We ran r2SCAN+rVV10 on RbSr<sub>5</sub>Cr<sub>8</sub>P<sub>8</sub> (Cm) and found that its density ρ is 4.03 g/cc, its energy relative to competing phases is 52 meV per atom, its cohesive energy is 3.88 eV per atom and its D(E<sub>F</sub>) is 0.37 per eV per atom.
When Pb2HfO4 (R-3m) is calculated with r2SCAN+U, the density ρ is 9.24 g/cc and the energy relative to competing phases is 155 meV per atom.
We ran r2SCAN on BaFe<sub>2</sub>B<sub>2</sub> (I4/mmm) and found that its density ρ is 5.76 g/cc, its cohesive energy is 4.81 eV per atom and its D(E<sub>F</sub>) is 0.544 per eV per atom.
We ran r2SCAN+rVV10 on ordered Hg<sub>0.25</sub>Zn<sub>0.75</sub>Te (Pmn2<sub>1</sub>) and found that its density ρ is 6.36 g/cc, its energy relative to competing phases is 9 meV per atom and its cohesive energy is 2.41 eV per atom.
We ran PBEsol on ordered Hf<sub>0.5</sub>Zr<sub>0.5</sub>Ni<sub>3</sub> (Fm-3m) and found that its density ρ is 10.28 g/cc, its energy relative to competing phases is 39 meV per atom and its D(E<sub>F</sub>) is 0.34 per eV per atom.
We ran r2SCAN on WPtAg (I4mm) and found that its density ρ is 16.89 g/cc, its energy relative to competing phases is 69 meV per atom, its cohesive energy is 5.61 eV per atom and its D(E<sub>F</sub>) is 0.42 per eV per atom.
When Ni<sub>2</sub>Th<sub>7</sub>O<sub>12</sub> (P-3m1) is calculated with r2SCAN, the density ρ is 10.02 g/cc, the energy relative to competing phases is 59 meV per atom and the cohesive energy is 7.64 eV per atom.
When Gd<sub>2</sub>MoO<sub>6</sub> (C2/c) is calculated with r2SCAN+rVV10, the density ρ is 7.16 g/cc, the energy relative to competing phases is -58 meV per atom and the cohesive energy is 6.72 eV per atom.
We ran r2SCAN on Ac3BC2N (P2/m) and found that its density ρ is 8.70 g/cc, its energy relative to competing phases is 33 meV per atom, its cohesive energy is 5.83 eV per atom and its D(E<sub>F</sub>) is 0.31 per eV per atom.
We ran r2SCAN on Ni<sub>3</sub>Hg<sub>2</sub>Ga<sub>2</sub> (I4/mmm) and found that its density ρ is 11.80 g/cc, its energy relative to competing phases is 135 meV per atom, its cohesive energy is 3.07 eV per atom and its D(E<sub>F</sub>) is 0.39 per eV per atom.
When Cs2C14Te3 (P-1) is calculated with r2SCAN+rVV10, the density ρ is 3.48 g/cc, the energy relative to competing phases is 54 meV per atom, the cohesive energy is 6.35 eV per atom and the D(E<sub>F</sub>) is 0.13 per eV per atom.
We ran r2SCAN on MgZrAs<sub>2</sub> (R-3m) and found that its density ρ is 5.30 g/cc, its energy relative to competing phases is 36 meV per atom, its cohesive energy is 4.26 eV per atom and its D(E<sub>F</sub>) is 0.17 per eV per atom.
When Lu2Ni2I (P63/mmc) is calculated with r2SCAN, the density ρ is 8.90 g/cc, the energy relative to competing phases is 82 meV per atom, the cohesive energy is 4.51 eV per atom and the D(E<sub>F</sub>) is 0.74 per eV per atom.
We ran r2SCAN on CdTi<sub>4</sub>(AsO<sub>4</sub>)<sub>6</sub> (P-1) and found that its density ρ is 3.95 g/cc, its energy relative to competing phases is 17 meV per atom and its cohesive energy is 5.00 eV per atom.
When Ni<sub>4</sub>In<sub>2</sub>RhSbO<sub>12</sub> (R3) is calculated with r2SCAN+U, the density ρ is 6.72 g/cc, the energy relative to competing phases is 68 meV per atom and the D(E<sub>F</sub>) is 0.16 per eV per atom.
When Y4RhSe3 (I4/mmm) is calculated with r2SCAN, the density ρ is 5.93 g/cc, the energy relative to competing phases is 80 meV per atom, the cohesive energy is 5.36 eV per atom and the D(E<sub>F</sub>) is 0.83 per eV per atom.
When Ru<sub>5</sub>Si<sub>3</sub> (Pbam) is calculated with r2SCAN, the density ρ is 9.52 g/cc, the energy relative to competing phases is 38 meV per atom, the cohesive energy is 6.14 eV per atom and the D(E<sub>F</sub>) is 0.66 per eV per atom.
We ran r2SCAN on La<sub>2</sub>UO<sub>6</sub> (Fddd) and found that its density ρ is 7.91 g/cc, its energy relative to competing phases is 11 meV per atom and its cohesive energy is 7.04 eV per atom.
When Sc2Hf5Ti2N10 (P-1) is calculated with r2SCAN, the density ρ is 9.22 g/cc, the energy relative to competing phases is 36 meV per atom, the cohesive energy is 7.09 eV per atom and the D(E<sub>F</sub>) is 0.24 per eV per atom.
When Be<sub>2</sub>PN<sub>3</sub> (Cmc2<sub>1</sub>) is calculated with r2SCAN, the density ρ is 3.22 g/cc and the cohesive energy is 5.38 eV per atom.
We ran r2SCAN on Pt<sub>10</sub>As<sub>3</sub>Te<sub>17</sub> (P1) and found that its density ρ is 9.63 g/cc, its energy relative to competing phases is 51 meV per atom, its cohesive energy is 3.87 eV per atom and its D(E<sub>F</sub>) is 0.22 per eV per atom.
We ran r2SCAN on GdHf<sub>16</sub>Ta(CN<sub>2</sub>)<sub>9</sub>N<sub>18</sub> (P3m1) and found that its density ρ is 8.11 g/cc, its energy relative to competing phases is 17 meV per atom and its cohesive energy is 6.89 eV per atom.
We ran r2SCAN on Sr<sub>2</sub>ZnScAsO<sub>3</sub> (P4/nmm) and found that its density ρ is 5.07 g/cc and its cohesive energy is 5.17 eV per atom.
We ran BEEF-vdW on NdYMg<sub>6</sub> (P-43m) and found that its density ρ is 2.99 g/cc, its energy relative to competing phases is 89 meV per atom and its D(E<sub>F</sub>) is 0.64 per eV per atom.